First-principles data

gas-phase reaction CoCp(CO) + C6H5OH → CoH(OC6H5)Cp(CO), second reactant: a molecular model of a phenolic hydroxyl; surface modeled: an oxidised carbon mask, or a resist by r²SCAN-D4//ωB97X-D3(BJ) (remark: not checked against measurements) => activation enthalpy ΔH‡ at 298 K for the triplet pathway from isolated reactants 84.3 kJ/mol
dissociative electron capture by PbH yielding Pb⁻ + H in the gas phase by ωB97M-V//ωB97X-D3(BJ) (remark: not checked against measurements) => E$_{th}$ (thermochemical, 0 K) 1.56 eV
amorphous InGaZnO4, O atom (bonded to 1 In, 1 Ga and 1 Zn; 2.97 Å from the defect) at interstitial H (charge -1; as a hydroxyl; nearest metals Zn at 2.5 Å, Zn at 2.5 Å, Ga at 2.7 Å, In at 2.9 Å and Ga at 3.0 Å) by LAK on r²SCAN geometries (remark: such values missed their lab check; a learned potential made the glass; it may ionize in a larger cell; metals trap two of the electrons, and in HSE06 such forms are almost never as stable as charge +1) => ¹⁷O quadrupole coupling C_Q (eQV_zz/h) 4.70 MHz
the reaction 2 Ni(iPr-dad)2(g) + SiHCl3(g) → Ni2Si(s) + 4 CH3CHCH2(g) + 4 CH3CN(g) + 4 C2H4(g) + 4 HCN(g) + 3 H2(g) + 3 HCl(g), iPr-dad: 1,4-diisopropyl-1,4-diazabutadiene by ωB97M(2) with measured sublimation enthalpies and rev-vdW-DF2's formation energy of the solid (remark: the same calculation in ωB97M-V missed its lab check) => enthalpy change of the reaction at 298 K 12.62 eV
clean Cu(111), reaction HfCp(NMe2)3 → Hf(C5H5)(NMe2)2* + NMe2* (HfCp(NMe2)3 = (cyclopentadienyl)tris(dimethylamido)hafnium) at a full inhibitor layer of methanethiol (bound by MeSH → CH3S* + ½ H2; 6.1 per nm²), less one molecule per cell,, supercell area 1.48 nm², p$_{gas}$ = 10 Pa by transition-state theory on optB88-vdW//r²SCAN+rVV10 (remark: not checked against measurements; an unconfirmed saddle; the inhibitors move aside, over an unknown barrier; with estimated vibrations) => log10 of the surface reaction rate constant relative to the adsorbed state, k in s⁻¹, T = 250 °C -3.6
single Ni atom inserted into an amorphous SiCN:H network with 39 at.% H, averaged over the lowest-energy site in each cell by r²SCAN+rVV10 on r²SCAN geometries (remark: not checked against measurements; the glass is a bond-switching model) => transition level ε(+/2+) measured from the VBM 0.25 eV, transition level ε(0/+) measured from the VBM 1.15 eV, transition level ε(-/0) measured from the VBM 2.60 eV
Gd-doped m-HfO$_2$ (P21/c), 6.25 cat% Gd, with 1.56% compensating O vacancies, fully relaxed, single Hf$_{30}$Gd$_2$O$_{63}$ SQS by HSE06 on r²SCAN+rVV10 geometries (remark: not checked against measurements; 4f levels left out) => calculated band gap (counting any defect levels) 5.44 eV
bare Si(100), with buckled dimers (p(2×2)), reaction ZrCl4 → ZrCl3* + Cl* (dissociative adsorption), 1.18 nm² surface cell by HSE06-D3(BJ)//r²SCAN+rVV10 (remark: not checked against measurements) => initial-state adsorption energy ΔE$_{ads}$ (negative if energetically favourable) -1.90 eV, product energy relative to the isolated reactants -1.98 eV, reaction energy (from the separated reactants to the product, at the best site found) -2.56 eV
Ge–N bond cleavage in Ge(OH)$_3$-NHGe(OH)$_3$ (a cluster model of an oxidized germanium nitride surface) by HCl in aqueous solution, associative mechanism, 3 additional explicit waters, preformed etchant complex at 1 mol/L by ωB97M-V/SMD//B3LYP-D4 (remark: this method missed its lab check) => activation free energy at 25 °C (largest rise from the reactants or any earlier minimum) 25.3 kJ/mol, log₁₀(k$_{TST}$/s⁻¹) per bond (25 °C, [preassociated etchant] = 1 M) 8.4
the reaction cyclo[CH2CH2CH2CH2CHCH]* → cyclo[CH2CH2CH2CHCHCH]* + H* on Si-terminated C54-TiSi2(111) by rev-vdW-DF2 (remark: this method missed its lab check) => activation barrier relative to the adsorbed reactant 1.05 eV, transition-state level on the energy profile, with the gas-phase reactant as zero 0.21 eV
SF$_6$ adsorption complex on hydroxylated rutile SnO$_2$(110) (4.7 terminal OH/nm², 4.7 bridging OH/nm²), molecular adsorption, coverage 0.78 nm⁻² by rev-vdW-DF2//r²SCAN+rVV10 (remark: not checked against measurements; depends on the slab's thickness) => E$_{ads}$ (negative for stable adsorption) -0.21 eV
the reaction NH3* + Cl* → NH2* + HCl* on Si-terminated TiSi(210) (axes b < c < a) by harmonic transition-state theory on rev-vdW-DF2 (remark: this method missed its lab check on barriers; a lower minimum lies just before the saddle) => log10(k$_f$/s⁻¹) at 200 °C, per site at unit coverages -3.9, log10(k$_f$/s⁻¹) at 300 °C, per site at unit coverages -0.8, log10(k$_f$/s⁻¹) at 400 °C, per site at unit coverages 1.3
amorphous HfO$_2$ film on amorphous Al$_2$O$_3$, O atom (bonded to 1 Al at 1.77 Å and 2 Hf at 2.05 to 2.57 Å; 1.6 Å from the defect's centre; 0.5 Å into the amorphous HfO2 from the interface) at an O vacancy (charge +2; 1.0 Å into the amorphous Al2O3 from the interface) in a stack by HSE06 ΔSCF (remark: atoms' shifts narrowly missed their lab check; one small model of the interface; includes a wider rearrangement of the stack) => O 1s binding energy shift relative to the average inside the defect-free amorphous HfO$_2$ 0.59 eV
t-HfO$_2$:Mg (P42/nmc) with 3.12% Mg on the cation sublattice and 1.56% charge-compensating V_O on the O sublattice, on a (001) polar-phase template at +1% epitaxial strain, in its own energetically favored orientation, one Hf$_{31}$MgO$_{63}$ quasirandom configuration by r²SCAN+rVV10 (remark: the tetragonal cell is distorted, and is tetragonal only on average) => effective number of nearest neighbors of Mg 4.5, mean bond length at Mg sites 2.050 Å, effective number of nearest neighbors of Hf 6.4, mean bond length at Hf sites 2.127 Å, effective number of nearest neighbors of O 3.3, mean bond length at O sites 2.128 Å
dissociative electron attachment to gas-phase TiF$_2$Cl yielding TiFCl⁻ + F by ωB97M-V//ωB97X-D3(BJ) (remark: not checked against measurements; a ground state's spin is unsure) => E$_{th}$ (thermochemical, 0 K) 4.94 eV
gas-phase dissociative electron attachment e⁻ + SnF4(PMe3) → SnF3(PMe3) + F⁻ by r²SCAN-D4//ωB97X-D3(BJ) (remark: not checked against measurements) => E$_{th}$ (thermochemical, 0 K) 1.58 eV
a free-standing (101) film of 5 cation layers cut from tetragonal (P42/nmc) HfO2, indexed on a 3.6 × 3.6 × 5.2 Å cell, with 1 × (O replaced by 2 F) on each face per 45 Å² cell by one-shot HSE06 on r²SCAN+rVV10 orbitals and geometries (remark: this method missed its lab check; it may have no barrier to the lower form; only metastable; the k-mesh can miss a band edge) => ionisation energy from the bulk band edge (mean of both faces) 9.15 eV
α-cristobalite SiO2(101) with 4.9 single silanols per nm², C atom (in C2H6O2Si; bonded to 3 H and O; one of 2 alike) of the adsorbed product of the step O-Si(nPr)(OMe)2* + H → O-Si(OMe)2* + C3H8 (earlier: Si(nPr)(OMe)3 binds at O-H and loses OMe as MeOH), coverage 0.61 per nm² by HSE06 ΔSCF on r²SCAN+rVV10 geometries (remark: not checked against measurements; the product may have lower forms) => core-level C 1s binding-energy shift (relative to C bonded to 3 H and O in gaseous Si(nPr)(OMe)3) 0.13 eV
isolated system of one neutral phosphorus atom and one neutral selenium atom, state: lowest found, ratio: interaction energy / unscreened nuclear repulsion energy by scalar-relativistic r²SCAN (remark: not checked against measurements) => φ(r = 1.1 Å) 0.00881, φ(r = 1.2 Å) 0.00610, φ(r = 1.3 Å) 0.00397, φ(r = 1.4 Å) 0.00235, φ(r = 1.5 Å) 0.00115, φ(r = 1.6 Å) 0.000290
intermetallic Mg$_3$Ru$_2$ in P4$_1$32, cubic, r2SCAN-relaxed structure by r²SCAN => ρ₀λ product (constant mean free path approximation) 31.9 ×10⁻¹⁶ Ω m²
3C-SiC in F$\bar{4}$3m, cubic, point defect $\mathrm{Ga_{C}}$ by DD-RSH-CAM => r$_{min}$(Ga–Si), charge state q = +3 2.26 Å, distance of the Ga atom from the lattice site, charge +3 0.13 Å, r$_{min}$(Ga–Si), charge state q = +2 2.27 Å, distance of the Ga atom from the lattice site, charge +2 0.00 Å, r$_{min}$(Ga–Si), charge state q = +1 2.19 Å, distance of the Ga atom from the lattice site, charge +1 0.06 Å
gas-phase reaction SbMe2(nPr) → SbMe2 + nPr by a collision-limit estimate on r²SCAN-D4//PBE0-D3(BJ) (remark: not checked against measurements) => log10 of the upper limit to the high-pressure-limit rate constant (s⁻¹) at 200 °C -4.0, log10 of the upper limit to the high-pressure-limit rate constant (s⁻¹) at 300 °C 0.1, log10 of the upper limit to the high-pressure-limit rate constant (s⁻¹) at 400 °C 3.0
clean W(110), reaction Mo(PhEt)2 → C16H19Mo* + H* (by C-H scission; Mo(PhEt)2 = bis(ethylbenzene)molybdenum) at a full inhibitor layer of butanethiol (bound by BuSH → C4H9* + S* + ½ H2; 2.7 per nm²), supercell area 1.48 nm², p$_{gas}$ = 10 Pa by transition-state theory on r²SCAN+rVV10 (remark: not checked against measurements; a structure isn't fully relaxed; an unconfirmed saddle; assumes that the H is carried off; the inhibitors move aside, over an unknown barrier; with estimated vibrations) => lg(r$_{net}$ / s⁻¹) per site, competing pathways excluded, T = 150 °C -6.8, lg(r$_{net}$ / s⁻¹) per site, competing pathways excluded, T = 250 °C -6.1, lg(r$_{net}$ / s⁻¹) per site, competing pathways excluded, T = 350 °C -5.6
CO2 adsorbed on Al/Co-terminated CoAl(110) by rev-vdW-DF2 => ΔZPVE on adsorption -0.02 eV, total net Bader charge summed over the adsorbate atoms -1.56 e, adsorbate-induced work function change, one adsorbate per 0.91 nm² 0.41 eV, highest harmonic vibrational frequency of the adsorbate 1243 cm⁻¹
fluorite-type NiSi$_2$, point defect $\mathrm{Sb_{Ni}}$ by GGA-PBEsol (remark: not checked against measurements) => relaxation volume 26.6 Å^3, strain derivative of the formation energy under tensile biaxial strain in the (001) plane -153 meV/%, formation energy change per unit tensile strain under [100] uniaxial stress -44 meV/%
dissociation of adsorbed CH$_3$CH(CH$_3$)CHC(CH$_3$)CH$_3$ into adsorbed CH$_3$C(CH$_3$)CHC(CH$_3$)CH$_3$ and H on Ru(10$\bar{1}$1) by RPBE//rev-vdW-DF2 => transition-state level on the energy profile, with the gas-phase reactant as zero 0.78 eV
isolated system of one neutral neon atom and one neutral arsenic atom, energy: CM frame, scattering: classical, potential: repulsive part, state: lowest found by scalar-relativistic PBE0 (remark: not checked against measurements) => σ$_m$ at 100 eV 2.74 Å², σ$_m$ at 300 eV 1.65 Å², σ$_m$ at 1000 eV 0.787 Å², σ$_m$ at 3000 eV 0.356 Å²
missing O atom with 2 F atoms added, near the boundary of amorphous HfO$_2$ on amorphous In$_3$GaZn$_2$O$_8$, 0.0 Å into the a-HfO$_2$ from interface 2 by r²SCAN (remark: one site in one model; one charge is only metastable; the glass itself may hold the carrier; the same calculation in HSE06 missed its lab check) => E(+2/0) − E$_V$, with E$_V$ of amorphous In$_3$GaZn$_2$O$_8$ -0.22 eV
N(CH$_3$)$_3$ on the mixed aluminum/nickel-terminated NiAl (110) surface by optB88-vdW//rev-vdW-DF2 (remark: the same calculation in rev-vdW-DF2 missed its lab check) => adsorption energy (negative values indicate binding) -1.09 eV, formation energy (gas-phase references: CH$_4$, NH$_3$, H$_2$) 1.52 eV
gaseous HfCpF2, name: (cyclopentadienyl)difluorohafnium by ωB97M-V without VV10//ωB97X-D3(BJ) (remark: not checked against measurements) => α$_{iso}$ (static, electronic) 13.7 Å^3
amorphous WO$_3$ slab with a surface OH density of 4.1 per nm², modeling the native oxide on tungsten, reaction [C2H3O2]* + MoO2Cl2 → Cl* + [C2H3O2]MoO2Cl at a full inhibitor layer of acetic acid (bound by AcOH + OH* → C2H3O2* + H2O; 3.4 per nm²), 1.46 nm² surface unit cell by ωB97M-V//r²SCAN+rVV10 (remark: not checked against measurements; one patch of a glass that a learned potential made) => ΔE$_{TS}$ (vs. separated reactants) 1.01 eV, surface reaction barrier starting from the adsorbed state 1.95 eV, reaction energy before product desorption, relative to the separated reactants -0.24 eV, reaction energy to the fully separated products, referenced to the separated reactants 0.16 eV
second intermediate in the aqueous cleavage of the Ge-O bond of GeF3-OSiH3 (a cluster model of SiGe's oxide) by water, 3 further explicit waters, in pure water, associative path; at this point: adduct by ωB97M-V/SMD//B3LYP-D4 => WBI of the Ge–O bond to the leaving group 0.64, intrinsic atomic orbital (IAO) charge on the Ge center 1.83 e, IAO atomic charge on the departing O atom -1.00 e